Calculated properties

VCu4Ru4 (I4/mmm)
functional: PBEsol
remark: doubtful: the cell and its end members may not have kept one structure
mixing energy relative to VRu8 and VCu8 in the I4/mmm structure: 68.58 meV per atom

Cu2GeS3 (Imm2), Te_S (next to 2 Cu and 2 Ge), 1-in-15 replacement
functional: GAM
density of states within about 0.4 eV of the Fermi energy: 0.091 states/eV per atom